Computed values

When Rh₅Sc₂B₂As (space group No. 127) is calculated with r2SCAN, the As 4s electron count per atom (filled states) is 1.6, the centre of gravity of the occupied As 4s states with respect to the Fermi energy is -12.41 eV, the As 4p electron count per atom (filled states) is 3.5 and the centre of gravity of the occupied As 4p states with respect to the Fermi energy is -5.06 eV.

When calcium iridium carbide (Ca₃IrC₄) (space group No. 12) is calculated with r2SCAN, the Ir 5d electron count per atom (filled states) is 8.2, the centre of gravity of the occupied Ir 5d states with respect to the Fermi energy is -2.80 eV, the C 2p electron count per atom (filled states) is 3.4 and the centre of gravity of the occupied C 2p states with respect to the Fermi energy is -5.13 eV.